A substitutional Cr impurity at the Sn site in rutile tin(IV) oxide (charge +2, spin 1, about C2v symmetry, nucleus: Sn with 6 O at 2.02 to 2.21 Å, 4.08 Å from the atom with the most spin, mean of 2 alike) was studied in hybrid DFT (HSE06) (remark: the isotropic part lacks core polarization), where its Fermi contact term of the ¹¹⁹Sn hyperfine interaction equals 58.5 MHz and its A_dip(¹¹⁹Sn) (A∥ = A_iso + 2A_dip) equals 2.94 MHz.